First-principles data

We ran DFT (PBE) on FeNiO2 (P4/mmm, #123) (-0.75% equibiaxial strain in (001)) and found that its lattice parameter along the a axis is 3.027 angstrom, its length of lattice vector c is 4.255 angstrom, its volumetric mass density is 6.242 g/cm³, its average distance from each atom to its closest neighbor is 2.128 angstrom, its shortest Fe nearest-neighbour distance is 2.128 angstrom and its maximum distance from Fe to its first-shell neighbors is 2.140 angstrom. We ran DFT (PBEsol) on CsLaMoO5 (P4/nmm, #129) (under an applied pressure of 6 GPa) and found that its lattice parameter along the a axis is 5.755 angstrom, its length of lattice vector c is 7.841 angstrom, its volumetric mass density is 5.725 g/cm³, its average distance from each atom to its closest neighbor is 2.043 angstrom, its shortest Mo nearest-neighbour distance is 1.746 angstrom and its maximum distance from Mo to its first-shell neighbors is 1.876 angstrom. We ran DFT (PBE) on SrZnTe2 (P3m1) (at 0.5 GPa) and found that its lattice parameter along the a axis is 4.657 angstrom, its length of lattice vector c is 8.277 angstrom, its volumetric mass density is 4.361 g/cm³, its average distance from each atom to its closest neighbor is 2.806 angstrom and its average distance from the Te site to its first coordination shell is 2.867 angstrom. When Mn2FeCo (Pmm2) is calculated with DFT (PBE) (remark: doubtful), the lattice parameter along the a axis is 2.469 angstrom, the cell parameter along the b axis is 3.924 angstrom, the length of lattice vector c is 4.302 angstrom, the volumetric mass density is 8.951 g/cm³, the average distance from each atom to its closest neighbor is 2.421 angstrom and the shortest Mn nearest-neighbour distance is 2.419 angstrom. We ran DFT (PBE) on Fe4Co (Fmmm, #69) (uniaxially strained by +1% along [010]) and found that its lattice parameter along the a axis is 2.826 angstrom, its cell parameter along the b axis is 4.060 angstrom, its length of lattice vector c is 20.11 angstrom, its volumetric mass density is 8.128 g/cm³, its average distance from each atom to its closest neighbor is 2.453 angstrom and its shortest Co nearest-neighbour distance is 2.444 angstrom. When SiGe2N4 (P21/m) (+1% biaxial strain in the (010) plane) is calculated with DFT (PBEsol), the lattice parameter along the a axis is 7.957 angstrom, the cell parameter along the b axis is 3.009 angstrom, the length of lattice vector c is 7.990 angstrom, the volumetric mass density is 4.578 g/cm³, the average distance from each atom to its closest neighbor is 1.785 angstrom and the shortest Ge nearest-neighbour distance is 1.830 angstrom. When Co2VO3F3 (Pmn2_1, #31) is calculated with PBE+U, the lattice parameter along the a axis is 9.135 angstrom, the cell parameter along the b axis is 4.711 angstrom and the length of lattice vector c is 4.736 angstrom. When SnMoO5 (P2_1/m, #11) (+0.8% equibiaxial strain in (001)) is calculated with rev-vdW-DF2, the lattice parameter along the a axis is 6.586 angstrom, the cell parameter along the b axis is 3.912 angstrom, the length of lattice vector c is 6.938 angstrom, the volumetric mass density is 5.478 g/cm³, the average distance from each atom to its closest neighbor is 1.884 angstrom and the shortest Mo nearest-neighbour distance is 1.690 angstrom. When Ge3SiO8 (P2/m, #10) (uniaxially strained by +0.8% along [001]) is calculated with DFT (PBE), the lattice parameter along the a axis is 4.403 angstrom, the cell parameter along the b axis is 2.850 angstrom, the length of lattice vector c is 8.931 angstrom, the volumetric mass density is 5.541 g/cm³, the average distance from each atom to its closest neighbor is 1.855 angstrom and the shortest Ge nearest-neighbour distance is 1.874 angstrom. When Ca6VCo3O12 (C2, #5) is calculated with PBE+U, the lattice parameter along the a axis is 8.773 angstrom, the cell parameter along the b axis is 9.122 angstrom, the length of lattice vector c is 6.339 angstrom and the β (conventional cell) is 93.30 deg. When Y2TaNbO8 (C2, #5) (-1% equibiaxial strain in (001)) is calculated with DFT (PBEsol), the lattice parameter along the a axis is 6.890 angstrom, the cell parameter along the b axis is 10.79 angstrom, the length of lattice vector c is 5.047 angstrom, the volumetric mass density is 6.717 g/cm³, the average distance from each atom to its closest neighbor is 1.959 angstrom and the shortest Y nearest-neighbour distance is 2.270 angstrom. We ran DFT (PBE) on CdMg3O4 (P3m1) and found that its lattice parameter along the a axis is 3.365 angstrom, its length of lattice vector c is 10.87 angstrom, its volumetric mass density is 3.885 g/cm³, its average distance from each atom to its closest neighbor is 2.011 angstrom, its shortest Mg nearest-neighbour distance is 1.983 angstrom and its maximum distance from Mg to its first-shell neighbors is 2.027 angstrom. When Ba2ZrPbO6 (P4/mmm, #123) (uniaxially strained by +1.5% along [001]) is calculated with DFT (PBEsol), the lattice parameter along the a axis is 4.220 angstrom, the length of lattice vector c is 8.549 angstrom, the volumetric mass density is 7.297 g/cm³, the average distance from each atom to its closest neighbor is 2.277 angstrom, the shortest O nearest-neighbour distance is 2.083 angstrom and the maximum distance from O to its first-shell neighbors is 2.192 angstrom. When RuNiAgAl2 (I4mm, #107) is calculated with DFT (PBE), the lattice parameter along the a axis is 3.151 angstrom, the length of lattice vector c is 14.40 angstrom, the volumetric mass density is 7.467 g/cm³ and the average distance from each atom to its closest neighbor is 2.523 angstrom. We ran DFT (r2SCAN) on WTiO4 (Pmmm, #47) and found that its lattice parameter along the a axis is 2.859 angstrom, its cell parameter along the b axis is 6.759 angstrom, its length of lattice vector c is 6.774 angstrom, its volumetric mass density is 7.501 g/cm³, its average distance from each atom to its closest neighbor is 1.967 angstrom and its shortest W nearest-neighbour distance is 1.944 angstrom. When TiVO4 (Pmn2_1, #31) is calculated with DFT (PBE), the lattice parameter along the a axis is 2.912 angstrom, the cell parameter along the b axis is 9.289 angstrom, the length of lattice vector c is 4.633 angstrom, the volumetric mass density is 4.313 g/cm³ and the average distance from each atom to its closest neighbor is 1.916 angstrom.